{"formula": "InGaZnO4 in a low-density amorphous state at 5.53 g/cm³", "case": "In atom (neighbours O at 2.09, 2.12, 2.12, 2.21 and 2.51 Å; nearest metal Ga at 3.13 Å; 2.74 Å from the defect) at interstitial H (charge +1; as a hydroxyl; nearest metals Zn at 2.5 Å, In at 2.6 Å, In at 2.6 Å, In at 2.7 Å and Ga at 2.9 Å)", "xc": "LAK on r2SCAN geometries", "remark": "such values missed their lab check, which had only other elements; a learned potential made the glass; the sign means little, as η is near 1", "quadrupole coupling C_Q of ¹¹⁵In [MHz]": -241, "field-gradient asymmetry η": 0.92}
{"formula": "non-crystalline In–Ga–Zn oxide with [In]:[Ga]:[Zn] = 3:2:1", "case": "In atom (neighbours O at 2.14, 2.14, 2.19, 2.20 and 2.31 Å; H at 1.86 Å; nearest metal Ga at 3.01 Å; 1.86 Å from the defect) at an O vacancy holding one H (charge +1; as H on metal; the missing O was bonded to 3 In and 1 Ga; nearest metals Ga at 2.1 Å, In at 2.2 Å, In at 2.3 Å, In at 2.6 Å and Zn at 3.6 Å)", "xc": "r2SCAN meta-GGA", "remark": "such values missed their lab check, which had only other elements; a learned potential made the glass", "quadrupole coupling C_Q of ¹¹⁵In [MHz]": 188, "field-gradient asymmetry η": 0.51}